Calculations on Te transport along the Σ9 (221) symmetric [11̄0]-tilt grain boundary in face-centered cubic Ag with r2SCAN meta-GGA (remark: this method missed its lab check) yield a segregation energy relative to the most stable site in bulk Ag (negative = favourable) of -0.34 eV.